DFT (PBEsol) gives ordered Sn0.125Si0.875 (space group #115) ((001) biaxial strain, ε = +0.5%) an energy relative to the unstrained cell of 0.468 meV/atom and a mean in-plane stress, positive in tension of 0.729 GPa.